Calculated properties

Calculations on the gas-phase reaction LaCp2(NCO) → LaCp2 + NCO with a collision-limit estimate on ωB97M(2)//PBE0-D3(BJ) (remark: not checked against measurements) yield an upper bound on log10(k∞/s⁻¹) at 200 °C of -38.4, an upper bound on log10(k∞/s⁻¹) at 300 °C of -28.4 and an upper bound on log10(k∞/s⁻¹) at 400 °C of -21.4.

Calculations on the gas-phase reaction LaCp2(NHtBu) → LaCp2 + NHtBu with a collision-limit estimate on ωB97M(2)//PBE0-D3(BJ) (remark: not checked against measurements) yield an upper bound on log10(k∞/s⁻¹) at 200 °C of -20.6, an upper bound on log10(k∞/s⁻¹) at 300 °C of -13.4 and an upper bound on log10(k∞/s⁻¹) at 400 °C of -8.3.

Calculations on the gas-phase reaction Zr(nPr)(OMe)3 → Zr(OMe)3 + nPr with a collision-limit estimate on ωB97M-V//PBE0-D3(BJ) (remark: not checked against measurements) yield an upper bound on log10(k∞/s⁻¹) at 400 °C of -1.7.

Calculations on the gas-phase reaction YCl2(OMe) → YCl2 + OMe with a collision-limit estimate on CCSD(T)//PBE0-D3(BJ) (remark: not checked against measurements) yield an upper bound on log10(k∞/s⁻¹) at 200 °C of -36.8, an upper bound on log10(k∞/s⁻¹) at 300 °C of -27.2 and an upper bound on log10(k∞/s⁻¹) at 400 °C of -20.5.

With a collision-limit estimate on ωB97M-V//PBE0-D3(BJ), we obtain for the gas-phase reaction ReMe(CO)5 → Re(CO)5 + Me (remark: not checked against measurements) an upper bound on log10(k∞/s⁻¹) at 200 °C of -8.7, an upper bound on log10(k∞/s⁻¹) at 300 °C of -4.0 and an upper bound on log10(k∞/s⁻¹) at 400 °C of -0.8.

With a collision-limit estimate on ωB97M-V//PBE0-D3(BJ), we obtain for the gas-phase reaction Rh(tfac)3 → Rh(tfac)2 + tfac (tfac: trifluoroacetylacetonato) (remark: not checked against measurements) an upper bound on log10(k∞/s⁻¹) at 400 °C of -0.2.

Calculations on the gas-phase reaction GaMe2(CF3) → GaMe(CF3) + Me with a collision-limit estimate on PBE0-D3(BJ) (remark: not checked against measurements) yield an upper bound on log10(k∞/s⁻¹) at 200 °C of -16.3, an upper bound on log10(k∞/s⁻¹) at 300 °C of -10.3 and an upper bound on log10(k∞/s⁻¹) at 400 °C of -6.0.

With a collision-limit estimate on ωB97M(2)//PBE0-D3(BJ), we obtain for the gas-phase reaction AlMeCl2(PH3) → AlMeCl2 + PH3 (remark: not checked against measurements) an upper bound on log10(k∞/s⁻¹) at 200 °C of 11.1, an upper bound on log10(k∞/s⁻¹) at 300 °C of 12.2 and an upper bound on log10(k∞/s⁻¹) at 400 °C of 13.0.

Calculations on the gas-phase reaction [ZnH(OMe)]2 → 2 ZnH(OMe) with a collision-limit estimate on PBE0-D3(BJ) (remark: not checked against measurements) yield an upper bound on log10(k∞/s⁻¹) at 200 °C of 0.5, an upper bound on log10(k∞/s⁻¹) at 300 °C of 3.6 and an upper bound on log10(k∞/s⁻¹) at 400 °C of 5.8.

With a collision-limit estimate on PBE0-D3(BJ), we obtain for the gas-phase reaction NbF5(NCMe) → NbF5 + MeCN (NCMe: acetonitrile) (remark: not checked against measurements) an upper bound on log10(k∞/s⁻¹) at 200 °C of 8.7, an upper bound on log10(k∞/s⁻¹) at 300 °C of 10.2 and an upper bound on log10(k∞/s⁻¹) at 400 °C of 11.2.

With a collision-limit estimate on ωB97M-V//PBE0-D3(BJ), we obtain for the gas-phase reaction [ZnMe(SH)]2 → 2 ZnMe(SH) (remark: not checked against measurements; at the collision or kT/h limit) an upper bound on log10(k∞/s⁻¹) at 400 °C of 13.1.

Calculations on the gas-phase reaction In(NMe2)(OiPr)2 → In(OiPr)2 + NMe2 with a collision-limit estimate on PBE0-D3(BJ) (remark: not checked against measurements) yield an upper bound on log10(k∞/s⁻¹) at 300 °C of 0.9.

With a collision-limit estimate on CCSD(T)//PBE0-D3(BJ), we obtain for the gas-phase reaction W(CO)5(PF3) → W(CO)5 + PF3 (remark: not checked against measurements) an upper bound on log10(k∞/s⁻¹) at 200 °C of -1.4, an upper bound on log10(k∞/s⁻¹) at 300 °C of 2.2 and an upper bound on log10(k∞/s⁻¹) at 400 °C of 4.6.

With a collision-limit estimate on r2SCAN-D4//PBE0-D3(BJ), we obtain for the gas-phase reaction [GaH2(NMe2)]2 → 2 GaH2(NMe2) (remark: not checked against measurements) an upper bound on log10(k∞/s⁻¹) at 200 °C of -0.7 and an upper bound on log10(k∞/s⁻¹) at 300 °C of 2.8.

Calculations on the gas-phase reaction WOF4(NH3) → WOF4 + NH3 with a collision-limit estimate on r2SCAN-D4//PBE0-D3(BJ) (remark: not checked against measurements) yield an upper bound on log10(k∞/s⁻¹) at 200 °C of 5.8, an upper bound on log10(k∞/s⁻¹) at 300 °C of 7.7 and an upper bound on log10(k∞/s⁻¹) at 400 °C of 9.0.

With a collision-limit estimate on PBE0-D3(BJ), we obtain for the gas-phase reaction HfCpH3 → HfCpH2 + H (remark: not checked against measurements) an upper bound on log10(k∞/s⁻¹) at 200 °C of -18.4, an upper bound on log10(k∞/s⁻¹) at 300 °C of -12.2 and an upper bound on log10(k∞/s⁻¹) at 400 °C of -7.9.

Calculations on the gas-phase reaction [AlMe2(OMe)]2 → 2 AlMe2(OMe) with a collision-limit estimate on PBE0-D3(BJ) (remark: not checked against measurements) yield an upper bound on log10(k∞/s⁻¹) at 200 °C of -5.8, an upper bound on log10(k∞/s⁻¹) at 300 °C of -1.2 and an upper bound on log10(k∞/s⁻¹) at 400 °C of 2.0.

With a collision-limit estimate on PBE0-D3(BJ), we obtain for the gas-phase reaction AlH2Me → AlHMe + H (remark: not checked against measurements) an upper bound on log10(k∞/s⁻¹) at 200 °C of -20.3, an upper bound on log10(k∞/s⁻¹) at 300 °C of -13.8 and an upper bound on log10(k∞/s⁻¹) at 400 °C of -9.3.

Calculations on the gas-phase reaction Ta(SiH3)Cl4 → TaCl4 + SiH3 with a collision-limit estimate on PBE0-D3(BJ) (remark: not checked against measurements) yield an upper bound on log10(k∞/s⁻¹) at 200 °C of -2.1 and an upper bound on log10(k∞/s⁻¹) at 300 °C of 1.4.

With a collision-limit estimate on r2SCAN-D4//PBE0-D3(BJ), we obtain for the gas-phase reaction [Zr(SiH3)4]2 → 2 Zr(SiH3)4 (remark: not checked against measurements; a species has a lower, rearranged form) an upper bound on log10(k∞/s⁻¹) at 200 °C of -21.7, an upper bound on log10(k∞/s⁻¹) at 300 °C of -13.7 and an upper bound on log10(k∞/s⁻¹) at 400 °C of -8.2.

Calculations on the gas-phase reaction Cu(hfac)(PF3) → Cu(hfac) + PF3 (hfac: hexafluoroacetylacetonato) with a collision-limit estimate on r2SCAN-D4//PBE0-D3(BJ) (remark: not checked against measurements) yield an upper bound on log10(k∞/s⁻¹) at 200 °C of -1.0 and an upper bound on log10(k∞/s⁻¹) at 300 °C of 2.4.

Calculations on the gas-phase reaction Hf(SiMe3)(OMe)3 → Hf(OMe)3 + SiMe3 with a collision-limit estimate on PBE0-D3(BJ) (remark: not checked against measurements) yield an upper bound on log10(k∞/s⁻¹) at 200 °C of -8.7, an upper bound on log10(k∞/s⁻¹) at 300 °C of -3.8 and an upper bound on log10(k∞/s⁻¹) at 400 °C of -0.3.